Simulation summary

Calculations on SnCdAgIr [P21, monoclinic] (-1.6% (100) biaxial strain) with PBE yield a unit-cell edge length a of 5.275 Å, a cell parameter along the b axis of 5.292 Å, a c of 5.454 Å, a D_calc of 11.67 g/cm^3, a mean nearest-neighbour (NN) spacing of 2.709 Å and a minimum distance from Ag to its nearest neighbors of 2.676 Å.
Calculations on VTi2ZrC4 [Pmmm, orthorhombic] (-3.6% (001) biaxial strain) with PBE yield a unit-cell edge length a of 2.987 Å, a cell parameter along the b axis of 4.252 Å, a c of 6.345 Å, a D_calc of 5.893 g/cm^3, a mean nearest-neighbour (NN) spacing of 2.112 Å and a minimum distance from Ti to its nearest neighbors of 2.127 Å.
With PBEsol, we obtain for Fe3Mn3Ge2 [P-6m2, hexagonal] (-1.5% [0001] uniaxial strain) a unit-cell edge length a of 5.110 Å, a c of 4.021 Å, a D_calc of 8.721 g/cm^3, a mean nearest-neighbour (NN) spacing of 2.473 Å, a minimum distance from Mn to its nearest neighbors of 2.449 Å and a longest Mn bond length in the first coordination shell of 2.662 Å.
With r2SCAN, we obtain for AuCoNbY [Amm2, orthorhombic] a unit-cell edge length a of 3.993 Å, a cell parameter along the b axis of 3.374 Å, a c of 11.15 Å, a D_calc of 9.675 g/cm^3, a mean nearest-neighbour (NN) spacing of 2.655 Å and a minimum distance from Co to its nearest neighbors of 2.626 Å.
Measurements on SiC (4H, P63mc) find a density of 3.21 g/cm³. Calculations on carborundum (SiC) [Cm, monoclinic] with PBE yield a unit-cell edge length a of 17.11 Å, a cell parameter along the b axis of 2.965 Å, a c of 4.357 Å, a D_calc of 3.106 g/cm^3, a mean nearest-neighbour (NN) spacing of 1.828 Å and an interaxial angle β in the conventional cell of 104.1 °.
Calculations on Tl3CoF6 [I4/mmm] with PBE+U yield a unit-cell edge length a of 6.490 Å and a c of 9.024 Å.
Calculations on Ti3WSi3Ge [Pm, monoclinic] (+2.4% (001) biaxial strain) with r2SCAN yield a unit-cell edge length a of 5.010 Å, a cell parameter along the b axis of 3.090 Å, a c of 7.972 Å, a D_calc of 6.515 g/cm^3, a mean nearest-neighbour (NN) spacing of 2.608 Å and a minimum distance from Si to its nearest neighbors of 2.578 Å.
Calculations on TiHfN [Pmn21, orthorhombic] with PBE yield a unit-cell edge length a of 3.149 Å, a cell parameter along the b axis of 5.207 Å, a c of 5.115 Å, a D_calc of 9.518 g/cm^3, a mean nearest-neighbour (NN) spacing of 2.145 Å and a minimum distance from Hf to its nearest neighbors of 2.224 Å.
Calculations on lead zirconate titanate 50/50 (Pb2ZrTiO6) [I4/m, tetragonal] (+3% (001) biaxial strain) with PBEsol yield a unit-cell edge length a of 5.821 Å, a c of 7.950 Å, a D_calc of 8.006 g/cm^3, a mean nearest-neighbour (NN) spacing of 2.124 Å, a minimum distance from Pb to its nearest neighbors of 2.675 Å and a longest Pb bond length in the first coordination shell of 3.060 Å.
Experiment gives unstrained Ni (fcc, Fm-3m) a density of 8.89 g/cm³. Experiment gives unstrained Ni (α, hcp, P63/mmc) a = 2.5, c = 4.09 Å. With PBEsol, we obtain for hcp nickel [P63/mmc, hexagonal] (+0.8% [1-100] uniaxial strain) a unit-cell edge length a of 2.460 Å, a c of 4.006 Å, a D_calc of 9.336 g/cm^3, a mean nearest-neighbour (NN) spacing of 2.440 Å, a minimum distance from Ni to its nearest neighbors of 2.440 Å and a longest Ni bond length in the first coordination shell of 2.460 Å.
Calculations on a nanosheet of SnHfSe4 with PBEsol yield a unit-cell edge length a of 3.711 Å, a cell parameter along the b axis of 6.640 Å, a mean nearest-neighbour (NN) spacing of 2.675 Å and a thickness d from the bottommost to the topmost atom of 3.178 Å.
With PBEsol, we obtain for Si2GeO6 [C222] (at 5 GPa) a unit-cell edge length a of 5.081 Å, a cell parameter along the b axis of 8.839 Å, a c of 5.635 Å, a D_calc of 2.949 g/cm^3, a mean nearest-neighbour (NN) spacing of 1.617 Å and a minimum distance from O to its nearest neighbors of 1.600 Å.